{"compound": "α-cristobalite SiO2(101) with 4.9 single silanols per nm²", "system": "reaction O-SiH2(NEt2)* + H2O2 → O-SiH2(OOH)* + HNEt2 (co-reactant's ligand exchange; following O-H* + SiH2(NEt2)2 → O-SiH2(NEt2)* + HNEt2; the grafted Si is bonded to one O of the surface), 1.63 nm² cell", "method": "transition-state theory on RPBE//r2SCAN+rVV10", "remark": "r2SCAN+rVV10 missed its lab check on barriers; other bonds change too", "log10 of the rate constant of crossing the barrier in s⁻¹ (from the adsorbed state, 300 °C)": 6.1, "log10 of the rate constant of crossing the barrier in s⁻¹ (from the adsorbed state, 400 °C)": 7.1}